compound & space group & theory & result \\
\hline
trigonal Cd3Te2S & P3m1 & G₀W₀@r2SCAN (with r2SCAN's spin-orbit coupling added) & calculated G0W0+SOC direct band gap 0.94 eV; calculated direct QP gap minus fundamental QP gap (G_0W_0, SOC included) 0.00 eV \\
triclinic CdZn3Au2Ga2S8 & P1 & DFT (r2SCAN) & shear modulus 23 GPa; E 62 GPa \\
C15 dysprosium dialuminide & - & DFT (r2SCAN) & ρ(300 K) 38.6 micro-ohm cm \\
YIrO4 & P21/c & DFT (r2SCAN) & V/N 12.1 Å^3/atom \\